Calculated properties

HSE06@PBE gives a sheet of bismuth(III) sulfide a theoretical band gap of 1.7 eV.
DFT (LDA) predicts that MoNi2W (Pmm2, orthorhombic) (+1.6% biaxial strain in the (100) plane) has a theoretical band gap of 0.0 eV.
DFT-PBE predicts that As2O5Si (Cmc21, orthorhombic) (on the lattice of Sb2SiO5) (remark: doubtful) has a theoretical band gap of 3.3 eV.
DFT-PBEsol predicts that NbO9Sr3Zr2 (P-3m1, trigonal) (+0.75% uniaxial strain along [11-20]) has a theoretical band gap of 0.0 eV.
DFT-PBEsol predicts that C2MoSi (P3m1, trigonal) (+2.4% biaxial strain in the (10-10) plane) has a theoretical band gap of 0.0 eV.
DFT (LDA) gives Pb3Ru2S7 (C2/m) (at 1 GPa) a theoretical band gap of 0.0 eV.
HSEsol predicts that Sn2ZrGeO8 (Pmm2) has a theoretical band gap of 2.0 eV.
r²SCAN+D3(BJ)-ATM predicts that Al2LaO6Y (P4/mmm, tetragonal) has a theoretical band gap of 3.7 eV.